1. Zr6Ti4Al3Sb3 [P-62m]: r2SCAN meta-GGA net spin moment 0.00 μB per atom
2. a-Al2O3 with an Al3Zn overlayer: r2SCAN meta-GGA (remark: a learned potential made the glass) vacuum work function of the electrode cleaved from the insulator 4.12 eV, unrelaxed W_sep 1.55 J m⁻²
3. TiGe2 on Si(001): r2SCAN meta-GGA areal energy density of the interface 1.01 J m⁻²
4. RaCu2O2 [I41/amd]: r2SCAN meta-GGA net spin moment 0.00 μB per atom
5. R-3m RbTmO2(10-14) on Fd-3m Si(111): r2SCAN+rVV10 shortest interatomic distance across the interface 1.73 Å
6. cubic MgTe2 (110) deposited on cubic Rb2SnCl6 (110), lattice match 2: r2SCAN+rVV10 with HSE06 band edges valence-band offset (film minus the substrate) 2.40 eV, conduction-band offset (film minus the substrate) 0.365 eV
7. BaMg5Zn2 [Immm], (121) surface: r2SCAN meta-GGA surface energy γ 0.72 J m⁻²
8. monoclinic ZrSe3 (001) grown on rhombohedral LiTaO3 (11-20): r2SCAN+rVV10 separation work 0.321 J m⁻², shortest interatomic distance across the interface 2.91 Å, interface dipole -0.881 eV
9. tetragonal AlInP2 (100) [zincblende (110)] deposited on cubic GaP (110): r2SCAN+rVV10 with HSE06 band edges valence-band offset (film minus the substrate) -0.0589 eV, conduction-band offset (film minus the substrate) -0.0846 eV
10. orthorhombic PdS2 (001) deposited on monoclinic As2Te3 (001): r2SCAN+rVV10 with HSE06 band edges valence-band offset (film minus the substrate) -0.328 eV, conduction-band offset (film minus the substrate) -0.0878 eV
11. orthorhombic Au2O3 (100) deposited on rhombohedral YOF (0001): r2SCAN+rVV10 with HSE06 band edges valence-band offset (film minus the substrate) 0.0915 eV, conduction-band offset (film minus the substrate) -4.07 eV
12. Fm-3m ScN(100) on P42/mnm SnO2(100): r2SCAN+rVV10 with HSE06 band edges valence-band offset (film minus the substrate) 2.58 eV, conduction-band offset (film minus the substrate) 0.646 eV
13. ZrO2 (110) (polar orthorhombic hafnia structure)–Os (0001) interface: r2SCAN+rVV10 interface distance d_int 2.08 Å
14. hexagonal K3P (0001) deposited on tetragonal BaHI (001): r2SCAN+rVV10 with HSE06 band edges valence-band offset (film minus the substrate) 3.10 eV, conduction-band offset (film minus the substrate) 0.476 eV
15. a-HfO2 with a Pt3Ni overlayer: r2SCAN meta-GGA (remark: a learned potential made the glass; this method failed a lab check: effective work function on HfO₂) effective work function 4.97 eV
16. cubic Cu (100) contact on tetragonal Ba4Sb2O (001): r2SCAN+rVV10 with HSE06 band edges (remark: this method failed a lab check: a barrier's change between two metals on one substrate) Schottky barrier Φn 0.0840 eV, Schottky barrier Φp 0.872 eV
17. orthorhombic Sc6Fe2Pb [Immm, no. 71]: r2SCAN meta-GGA shear modulus 37 GPa, E-modulus 94 GPa
18. CsCl-type MnNi, double counting: fixed, kelvin: 600: r2SCAN+DMFT at 600 K with a fixed double counting magnetic-ion contribution to the states at the poorer edge of the DMFT gap (0 if there is no gap or a wide band sets it) 0.00 %
19. Ge (001)–RhSi interface: r2SCAN meta-GGA areal energy density of the interface 1.15 J m⁻²
20. rhombohedral RbPrSe2 (0001) deposited on hexagonal WSe2 (0001): r2SCAN+rVV10 with HSE06 band edges (remark: 4f levels left out) valence-band offset (film minus the substrate) 1.07 eV, conduction-band offset (film minus the substrate) 2.17 eV
21. rhombohedral LiCoO2 (0001) grown on hexagonal MoTe2 (0001): r2SCAN+rVV10 separation work 0.505 J m⁻², shortest interatomic distance across the interface 2.83 Å, interface dipole -2.18 eV
22. tetragonal SrGa4 (101) grown on hexagonal Ta2AlC (0001): r2SCAN+rVV10 separation work 3.56 J m⁻², shortest interatomic distance across the interface 2.59 Å, contact potential difference Φ(film) − Φ(substrate) -0.852 eV
23. P21/c Bi2O3(010) on P63mc AlN(11-20): r2SCAN+rVV10 separation work 1.25 J m⁻², shortest interatomic distance across the interface 1.77 Å, interface dipole -0.723 eV
24. trigonal HfS2 (0001) deposited on orthorhombic CuSbS2 (001), lattice match 2: r2SCAN+rVV10 with HSE06 band edges valence-band offset (film minus the substrate) -0.844 eV, conduction-band offset (film minus the substrate) -0.637 eV